Calculated properties

Task: estimate the HSE06 on r2SCAN geometries result for an In atom (bonded to 5 O; 2.85 Å from the defect) at interstitial H (charge -1; as a hydroxyl; nearest metals In at 2.5 Å, In at 2.6 Å, Zn at 2.6 Å, Zn at 2.8 Å and In at 2.9 Å) in amorphous In-Ga-Zn oxide (In:Ga:Zn = 1:1:2) (remark: such values missed their lab check, which had only other elements; a learned potential made the glass; metals trap two of the electrons, and in HSE06 such forms are almost never as stable as charge +1).
Answer: quadrupole coupling C_Q of ¹¹⁵In -363 MHz

Q: What does ωB97X-D3(BJ) give for the transition state of the gas-phase ligand exchange Cu(P(CH3)3)(acac) + AlH3 → CuH(P(CH3)3) + AlH2(acac) (singlet path, step 2 of 2; acac: acetylacetonate)?
A: The Al-O distance (bond that the reaction forms) is 1.81 Å and the Al-O Mayer bond order (bond that the reaction forms) is 0.96.

Task: estimate the PBEsol ΔSCF on r2SCAN+rVV10 geometries result for an O atom (in C2H6InO3; bonded to 2 O) of the adsorbed product of the step O-InMe2* + O3 → O-InMe(OOOMe)* (earlier: InMe3 binds at O-H and loses Me as CH4) on α-cristobalite SiO2(101) with 4.9 single silanols per nm² (coverage 0.61 per nm²) (remark: not checked against measurements; the product may have lower forms).
Answer: core-level O 1s binding-energy shift (relative to O bonded to 2 O in gaseous O3) -6.74 eV

Task: estimate the RPBE on r2SCAN geometries result for the (111) APB in Ni3Si (Pm-3m) (displacement vector 1/2[1-10]) (remark: the same calculation in r2SCAN missed its lab check).
Answer: fault energy 471 mJ/m²

Task: estimate the PBEsol on HSE06 geometries result for H(i) in zircon-type HfSiO4 (charge 0, spin 1/2, about C2 symmetry, nucleus: O with 1 Si at 1.64 Å and 2 Hf at 2.12 to 2.29 Å, 1.92 Å from the atom with the most spin, mean of 2 alike) (remark: this charge is never the stable one).
Answer: isotropic ¹⁷O hyperfine coupling a -46.8 MHz, axial ¹⁷O hyperfine coupling b (A∥ = a + 2b) -19.4 MHz, quadrupole coupling eQVzz/h of ¹⁷O -2.33 MHz and net spin on the atom (in its Voronoi cell) 0.115 electrons

Task: estimate the HSE06-D3//r2SCAN+rVV10 result for SiH3(NiPr2) on a Si(100)-(2×1) slab whose dimer atoms each carry one Cl (undissociated, 0.85 molecules/nm²) (remark: not checked against measurements).
Answer: adsorption energy (negative if bound) -0.47 eV

Q: What does RPBE give for interstitial C at the asymmetric 52.2° grain boundary (3 -4 0)/(2 -11 10) (Σ75) in fcc Rh (site ranked 45 of 141 from the most stable by a learned potential, 0.92 solute atoms per nm²) (remark: not checked against measurements)?
A: The segregation energy from its most stable site in bulk Rh (negative if bound) is -0.16 eV.

Task: estimate the r2SCAN+rVV10//rev-vdW-DF2 result for the reaction SiO* → O* + Si* on Mo(110) precovered with 10.7 O per nm² (1.12 nm² cell) (remark: the same calculation in rev-vdW-DF2 missed its lab check on clean surfaces' barriers; the layer has a lower arrangement that the search missed; the saddle has no imaginary mode on a rigid slab; the layer rearranges into a higher form than its reference, and a lower one may exist).
Answer: activation barrier from the adsorbed reactant 0.74 eV, reverse activation barrier from the separately adsorbed products 1.15 eV and energy of the transition state less that on the clean surface, both relative to the gas 1.25 eV